* Zr2VFe3 in R-3m, no. 166: PET-OMat-S (machine-learned potential) ΔHf -0.3 eV/atom